r2SCAN+D3(BJ) gives a nanosheet of trigonal TiSSe (P3m1) (3 layers) a work function of 5.6 eV.
DFT (LDA) gives the (0001) surface of LiFe6Ge4 (R-3m) (6.4 Å film) a work function of 4.9 eV.
DFT (LDA) gives the (111) facet of L12 Fe₃Ni (6.0 Å film) a work function of 4.8 eV.
DFT-PBE gives the (110) facet of orthorhombic Ni₂AlSb (Pmm2) (9.6 Å film) a work function of 4.4 eV.
DFT-PBEsol gives the (100) facet of tetragonal SrSnP (P4/nmm) (8.6 Å film) a work function of 3.4 eV.
In the lab, CrSi (P213) shows a work function of 3.47 eV (298 K). DFT-r2SCAN gives the (001) surface of CrSi (P213) (9.1 Å film) (remark: doubtful) a work function of 4.4 eV.
PBE+D3(BJ) gives a slab cut parallel to the (10-11) plane of Mg (about 11 Å thick) a work function of 3.6 eV.
DFT-PBE predicts that the (110) facet of tetragonal Mn₂IrAu (P4/mmm) (5.9 Å film) (remark: not the ground state) has a work function of 4.4 eV.
Measurements on HfN (Fm-3m) find a work function of 3.7 eV. DFT-PBE gives the (10-10) facet of hexagonal HfN (P6₃/mmc) (8.2 Å film) a work function of 3.8 eV.
DFT-r2SCAN predicts that the (110) facet of cubic LiIrGa₂ (Fm-3m) (8.5 Å film) has a work function of 4.3 eV.
DFT-r2SCAN gives the (10-10) facet of trigonal Mo₃CrN₄ (P-3m1) (9.7 Å film) (remark: doubtful) a work function of 4.8 eV.
DFT-r2SCAN gives the (001) facet of orthorhombic NiAl₂ (Immm) (8.0 Å film) a work function of 4.2 eV.
DFT-r2SCAN gives the (001) surface of Ti2NbN3 (I4/mmm) (19.2 Å film) a work function of 3.1 eV.
DFT (LDA) predicts that the (0001) facet of hexagonal Ti₃Pb (P6₃/mmc) (7.1 Å film) has a work function of 4.0 eV.
DFT-r2SCAN predicts that the (100) facet of monoclinic W₂Mo (C2/m) (14.3 Å film) has a work function of 4.0 eV.
DFT-PBE predicts that the (11-20) surface of LaNi2Si (R-3m) (8.0 Å film) has a work function of 3.7 eV.
DFT-r2SCAN gives the (11-20) facet of hexagonal NbP (P-6m2) (9.9 Å film) a work function of 4.0 eV.
DFT-PBEsol predicts that the (001) facet of rock-salt YSb (9.2 Å film) has a work function of 4.0 eV.
DFT-PBEsol gives the (110) facet of B2 NiMn (10.1 Å film) a work function of 4.7 eV.
DFT-PBEsol predicts that a sheet of Nb4Se5S3 has a work function of 5.7 eV.
DFT-PBEsol gives a sheet of TaWS4 a work function of 5.8 eV.
DFT-PBE predicts that the (10-10) facet of rhombohedral ordered LiMg₀.₅Zn₀.₅Ag₂ (R-3m) (6.6 Å film) has a work function of 3.6 eV.
DFT-PBEsol gives the (001) surface of AuSn2Sb2 (C2/c) (9.8 Å film) a work function of 4.2 eV.
rVV10 predicts that a (101) film of CaCo2As2 (about 11 Å thick (on the ordered crystal's own axes), with Ge for the outermost As) has a work function of 4.5 eV.
DFT-PBE predicts that the (11-20) surface of In2PSb (R-3m) (4.0 Å film) has a work function of 4.6 eV.
DFT-PBEsol predicts that the (100) facet of orthorhombic TiSi (Cmmm) (14.5 Å film) has a work function of 3.9 eV.
DFT-r2SCAN gives the (110) facet of B2 TiFe (8.2 Å film) a work function of 4.6 eV.
RPBE gives the (10-10) surface of AuZn (P63/mmc) (13.6 Å film) a work function of 3.8 eV.
DFT-PBE predicts that the (10-10) surface of Ni2In3 (P-3m1) (11.3 Å film) has a work function of 4.4 eV.
DFT-PBE gives the (110) facet of C1b MnPtSb (8.8 Å film) a work function of 4.5 eV.
DFT-PBEsol gives the (100) facet of tetragonal LaCuSb₂ (P4/nmm) (6.5 Å film) a work function of 4.0 eV.
PBEsol+D3(BJ) predicts that a slab cut parallel to the (111) plane of LiZn (about 11 Å thick) has a work function of 2.8 eV.